Simulation summary

formula & symmetry & functional & Voigt–Reuss–Hill shear modulus [GPa] & Young's modulus (Voigt–Reuss–Hill average) [GPa] & elastic stiffness constant C$_{11}$ [GPa] & elastic stiffness constant C$_{12}$ [GPa] & elastic stiffness constant C$_{13}$ [GPa] & elastic stiffness constant C$_{33}$ [GPa] \\
\hline
Sn6Cd2TeSe7 & I4/mmm & PET-OMAD-S (machine-learned potential) & 22.08 & 58.37 & 125.6 & 18.57 & 21.86 & 115.4 \\